At the rev-vdW-DF2 level, cubic gallium antimonide ([001], [110] shear strain component = +1.2%) shows an energy relative to the unstrained cell of 0.502 meV/atom and a shear stress of 0.391 GPa.